First-principles data

[DD-PBE0 on HSE06 geometries] 4H-SiC, Mg_Si–S_C complex, 4H polytype, charge +1, spin 1/2, on the quasi-cubic site of C and the quasi-cubic site of Si, about C1 symmetry, nucleus: Si with 4 C at 1.87 to 1.91 Å, 1.87 Å from the atom with the most spin: spin-up minus spin-down electron count in the atom's Voronoi cell = 0.005 electrons
[DD-PBE0 on HSE06 geometries] α-quartz SiO2 (P3_221), Ir_i, charge 0, spin 1/2, about C1 symmetry, nucleus: O with 2 Si at 1.63 to 2.03 Å and 1 Ir at 1.97 Å, 1.97 Å from the atom with the most spin: isotropic ¹⁷O hyperfine constant A_iso = -3.24 MHz, ¹⁷O dipolar hyperfine coupling T (A∥ = a_iso + 2T) = -5.46 MHz, spin-up minus spin-down electron count in the atom's Voronoi cell = 0.026 electrons
[LAK on r2SCAN geometries] amorphous In-Ga oxide (In:Ga = 1:2), Ga atom (bonded to 5 O; 3.71 Å from the defect) at an O vacancy holding one H (charge +1; as H on metal; the missing O was bonded to 1 In and 2 Ga; nearest metals Ga at 1.7 Å, In at 2.0 Å, Ga at 2.6 Å, Ga at 3.3 Å and In at 3.4 Å) (remark: such values missed their lab check; a learned potential made the glass): ⁷¹Ga NMR quadrupolar coupling parameter C_Q = 12.0 MHz
[HSE06//r2SCAN+rVV10] InP(110) slab, initially bare, with Br surface coverage of 5.4 atoms per square nanometre, in-plane supercell area: 1.47 nm2 (remark: a rebuilt layer, which a real surface needn't reach; r2SCAN+rVV10 missed its lab check on level shifts): ΔE_vac vs. the unmodified surface (referenced to the potential deep in the slab) = 1.35 eV
[HSE] interstitial H near the interface of ZrO2/SiO2 on Si(001), 2.7 Å into the amorphous SiO2 from interface 3, the second interface of SiO2 with ZrO2, bonded to 1 O at charge +1, bonded to 1 Si at charge -1 (remark: one site in one model): total spin moment in charge state -1 = 0.00 μ_B, d(H–Si), shortest bond of the H atom, q = -1 = 1.451 angstrom, partial charge of the hydrogen atom from intrinsic atomic orbitals, charge state -1 = -0.16 e
[RPBE at r2SCAN's lattice] ordered Hf0.5Zr0.5O2 (Pc), Si_Hf–O_i complex, polar ortho. phase, Hf and Zr (001) planes stacked alternately, O site of coordination number 4, net charge +2, C1 defect symmetry: mean separation of the defect's silicon atom from 3 neighbouring oxygen atoms = 1.656 angstrom, shortest O–O bond length at the defect = 1.471 angstrom, d(O–O), 2nd shortest at the defect = 1.482 angstrom
[ωB97X-D3(BJ)] gas-phase V(N(CH3)2)4···H reactant complex of the abstraction giving V(CH3NCH2)(N(CH3)2)3 + H2, on the triplet surface: entropy relative to the separated reactants at 298 K and 1 bar = -60.2 J/(mol K), Hirshfeld fragment charge (first reactant) = -0.03 e, net spin population on the first reactant fragment = 1.04
[rev-vdW-DF2] CHOH adsorbed on the Mo(110) surface precovered with 7.1 × 10^14 CO/cm², periodic surface cell of 1.12 square nanometres: shortest adsorbate-to-substrate C–Mo bond distance = 2.15 angstrom, shortest adsorbate-to-substrate O–Mo bond distance = 2.26 angstrom, length of the C–H bond in the adsorbed state = 1.11 angstrom, length of the C–O bond in the adsorbed state = 1.46 angstrom, length of the O–H bond in the adsorbed state = 0.98 angstrom
[r²SCAN] hexagonal GaN, Sc_Ga–Sn_Ga complex, charge state +1: Bader charge of one N atom 1.2 Å from the defect center = -1.64 e, Bader charge of one N atom 2.2 Å from the defect center = -1.67 e, average Bader charge of 2 N atoms 2.6 Å from the defect center = -1.60 e, average Bader charge of 2 Ga atoms 2.8 Å from the defect center = 1.62 e, average Bader charge of 2 N atoms 3.2 Å from the defect center = -1.66 e, Bader charge of one N atom 3.5 Å from the defect center = -1.60 e
[rev-vdW-DF2//r2SCAN+rVV10] SiMe3Cl adsorbed on β-Si3N4(10-10) with 4.5 NH2 and 4.5 NH per nm², adsorbed as the whole molecule, 0.76 per square nanometre (remark: not checked against measurements): binding energy to the surface (negative if bound) = -0.57 eV
[r2SCAN on HSE06 geometries] w-AlN, Os_Al, charge +3, spin 1, about C3v symmetry, nucleus: Al with 4 N at 1.85 to 2.00 Å, 3.21 Å from the atom with the most spin, mean of 6 alike: ²⁷Al nuclear quadrupole coupling constant (NQCC) = 11.8 MHz, spin-up minus spin-down electron count in the atom's Voronoi cell = 0.011 electrons
[r²SCAN] amorphous oxide with a metal composition of In:Ga:Zn = 1:4:1, Ga atom (bonded to 4 O and 1 H; to 5 O without the defect; 1.82 Å from the defect) at an O vacancy holding two H (charge +2; as one H on metal and a hydroxyl; the missing O was bonded to 3 Ga and 1 Zn; nearest metals Ga at 1.8 Å, Ga at 2.0 Å, Ga at 2.4 Å, Zn at 2.7 Å and Ga at 3.5 Å) (remark: such values missed their lab check; a learned potential made the glass): ⁷¹Ga NMR quadrupolar coupling parameter C_Q = 8.2 MHz, ηQ = 0.34
[transition-state theory on HSE06-D3(BJ)//r2SCAN+rVV10] adsorbate-free rutile TiO2(110), reaction N2H4 → NHNH2* + H* (dissociative adsorption), 1.15 nm² simulation cell (remark: r2SCAN+rVV10 missed its lab check on barriers; sensitive to the slab's thickness): log10 of the rate constant in s⁻¹ from the adsorbed state at 100 °C = 6.3, log10 of the rate constant in s⁻¹ from the adsorbed state at 200 °C = 7.6, log10 of the rate constant in s⁻¹ from the adsorbed state at 300 °C = 8.5, log10 of the rate constant in s⁻¹ from the adsorbed state at 400 °C = 9.1
[GGA-PBEsol] GaN, layered hexagonal, buckling suppressed by constraint, cation-site dopants Sr (12.5%) and Ge (12.5%), zero pressure, one Ga36Sr6Ge6N48 SQS (remark: not checked against measurements): E − Ewz = 401.2 meV per formula unit
[binary-encounter-Bethe (BEB) theory on Hartree-Fock orbitals with an ωB97M-V threshold] gaseous SiH2(AsH3), name: (arsine)dihydridosilicon (remark: this method missed its lab check): σ_max (total electron-impact ionization) = 10.1 Å²
[HSE06 (partly with r2SCAN force constants) + T-matrix and Boltzmann transport] wurtzite ZnO (P63mc), interstitial Ni, charge +2, 2 unpaired electrons, no free-carrier scattering, averaged over directions (remark: the same calculation in r2SCAN missed its lab check on dopants that give free carriers; the defect's scattering is probably a little low; leaves out scattering by the defect's spin or reorientation): defect density required to reduce the lattice thermal conductivity by 10% at room temperature = 1.3e+19 cm^-3, defect density required to reduce the lattice thermal conductivity by 50% at room temperature = 2e+20 cm^-3
[rev-vdW-DF2] RuH2(PF3)4 adsorbed on Al/Ru-terminated RuAl(110) (remark: this method missed its lab check on binding energies; a pose with a barely broken bond is lower; some starts fell apart, so it may be short-lived): harmonic free energy of adsorption at 10 Pa and 200 °C = 0.20 eV, harmonic free energy of adsorption at 10 Pa and 300 °C = 0.49 eV, harmonic free energy of adsorption at 10 Pa and 400 °C = 0.78 eV
[optB88-vdW//rev-vdW-DF2] Ru(CO)4 adsorbed on the Ru(0001) surface precovered with 7.9 × 10^14 CO/cm², periodic surface cell of 1.02 square nanometres (remark: the same calculation in rev-vdW-DF2 missed its lab check on clean surfaces; a ligand is bound by another atom than usual; an adsorbed state may be short-lived; it may split as it lands): adsorption energy penalty vs. the clean surface (positive = weaker binding) = 0.68 eV
[r²SCAN] cubic Ir (Fm-3m), freestanding nanowire (growth direction [100], diameter 2.04 nm), 88 atoms in one repeat length: N_broken/N_bulk for bonds no longer than 3.27 Å in the ideal cut = 13 %, share of atoms with fewer nearest neighbours than in the bulk (ideal cut) = 41 %
[TASK] Si vacancy near the interface in a HfO2/SiO2/Si(110) stack, 4-fold Si-coordinated site in Si, 4.4 Å away from interface 1, where the upper Si(110) face meets SiO2 (remark: one site in one model; shallow levels aren't counted; a nearby site is lower; a lower state of another sort isn't counted): thermodynamically stable charge state with the Fermi level at the Si valence band maximum = 0.00 e, thermodynamically stable charge state for EF at the Si CBM = -2 e
[HSE06 on r2SCAN geometries] amorphous oxide with a metal composition of In:Ga:Zn = 5:1:3, O atom (bonded to 2 In and 2 Zn; 2.75 Å from the defect) at an O vacancy holding one H (charge +1; as H on metal; the missing O was bonded to 2 In and 2 Zn; nearest metals In at 1.9 Å, Zn at 2.0 Å, Zn at 2.4 Å, In at 2.6 Å and Ga at 3.5 Å) (remark: such values missed their lab check; a learned potential made the glass): ¹⁷O quadrupolar coupling constant C_Q = 2.66 MHz
[r2SCAN+rVV10] pyridine adsorbed on chlorinated α-Al2O3(0001), with 5.1 terminal Cl and 5.1 bridging OH per nm², coverage 0.73 per nm², intact (remark: at best metastable, as a reacted form is lower in r2SCAN+rVV10): adsorbate net charge from Bader analysis = 0.02 e, adsorption-induced vacuum level shift = -1.31 eV
[HISS] monoclinic ZrO2 (P2_1/c), N_i, total magnetic moment 1 μB for q = +4 and 0 μB for q = +3, metastable configuration at q = +3 (remark: one charge is never the lowest (negative U); the host also self-traps holes; such values missed their lab check): optical ionization energy (vertical) for hole detrapping from charge +4 = 3.30 eV
[RPBE//rev-vdW-DF2] elementary step Ni(CO)4* → Ni(CO)3* + CO* on Ni-terminated δ-phase Ni2Si(100) (b < a < c setting) (remark: it probably has a faster way to split; no saddle, as the path falls straight to the products): ΔE_max of the proposed path vs. adsorbed reactant = 0.41 eV, barrier along the proposed path, relative to the gas-phase reactant = -0.58 eV
[HSE06 on r2SCAN geometries] AlAs (F-43m), Mn on Al's site at the As core of the 30° Shockley partial, Burgers vector 1/6⟨112⟩, line along ⟨110⟩, glide plane (111), core structure: glide set, with its core atoms paired along the line, one defect per 16.1 Å of line (remark: the same calculation in r2SCAN missed its lab check in Si; includes the potential of a charged line, which depends on the cell): Eb to the dislocation (Eb > 0 attractive), EF − E_VBM = 0.68 eV = 0.56 eV, Eb to the dislocation (Eb > 0 attractive), EF − E_VBM = 1.34 eV = 0.56 eV
[PBE0-D3(BJ)/SMD//B3LYP-D4 with no outer waters] aqueous conversion of [Ag(C2HO4)(H2O)2] (distorted T-shaped, singlet, ligand bound by 1 carboxyl O, protonated at carboxyl O) to [Ag(C2HO4)(H2O)] (linear, singlet, ligand bound by 1 carboxyl O, protonated at carboxyl O), balanced by liquid water; ligand, in any protonation state: oxalate (remark: not checked against measurements): standard Gibbs energy difference (products − reactants) at 25 °C = -2.1 kJ mol⁻¹
[HISS] a regular As-As bond near the interface of Al2O3 on As-terminated GaAs(001), 1.5 Å into the GaAs from interface 2, the lower As-terminated (001) face of GaAs against Al2O3, total charge 0, reaction: As-As + H2O → As-OH + H-As (remark: one path at one site in one model; the molecule starts bonded to another atom; may include a change elsewhere in the stack; not checked against measurements): activation energy of the forward reaction = 2.87 eV, energy of the final state relative to the initial state = 1.20 eV
[r2SCAN on r2SCAN+rVV10 geometries] amorphous La2Si2O7 network, reaction Si-O + HBr → Si-Br + H-O of one molecule with one Si-O bond, single reaction site picked for a low TS: breaking bond 1.66 Å, first shell of attacked Si 4 O, first shell of leaving O 2 Si, angle at leaving atom 123° (remark: the same calculation in r2SCAN+rVV10 missed its lab check on reaction energies; a learned potential made the glass; other bonds change too; the search is unsure in glasses with a metal): reaction energy ΔE referenced to the isolated molecule and the bare glass, negative if favorable = 0.76 eV
[RPBE] F diffusion along the Σ5 (001) twist grain boundary in bcc W (remark: the same calculation in r2SCAN missed its lab check): solute segregation energy from the preferred site in bulk tungsten (negative for binding) = -2.77 eV
[r2SCAN+rVV10 with HSE06 band edges] monoclinic BiSbTe3 (P2/m), Rh_Sb, atomically ordered alloy, each species in equilibrium with its pure elemental phase (remark: an unsure finite-size correction; not checked against measurements): defect formation energy at mid-gap = -0.03 eV, defect charge state q (EF at midgap) = 0.00 e
[HSE06 on r2SCAN+rVV10 geometries] HfO2 in the antipolar Pbca structure, dual-substituted on the cation sublattice with 3.12% Sr and 6.25% Ta, zero pressure, one Hf29Ta2SrO64 SQS (remark: not checked against measurements): calculated energy band gap (counting any defect levels) = 5.26 eV
[one-shot HSE06 on r2SCAN+rVV10 orbitals and geometries] unsupported 6-cation-layer (010) slab cleaved from ferroelectric o-ZrO2 (Pca21), c-polar, clean 2×1 slab cell, 1 Si substituting Zr per 54 Å² cell, dopants in the top cation layer (remark: not checked against measurements; the k-mesh can miss a band edge): ionization energy of the surface near the dopants = 8.64 eV, far-side ionization potential (IP) = 8.76 eV, E_vac − E_CBM at the surface near the dopants = 3.36 eV, E_vac − E_CBM at the far surface = 3.48 eV, calculated energy band gap (counting any surface states) = 5.27 eV